rev-vdW-DF2//r2SCAN+rVV10 run on amorphous SiO₂ film surface with an areal OH density of 4.1/nm², reaction C2H3O2* + NH3 → AcOH + NH2* at a full inhibitor layer of acetic acid (bound by AcOH + OH* → C2H3O2* + H2O; 3.4 per nm²), 1.45 nm² cell (remark: r2SCAN+rVV10 missed its lab check on layers' densities and losses; one patch of a glass that a learned potential made; the slab has a lower form) finished: reaction energy (from the separated reactants to the adsorbed products) = -0.10 eV, reaction energy (from the separated reactants to the separated products) = 0.46 eV, desorption energy of the gaseous product = 0.56 eV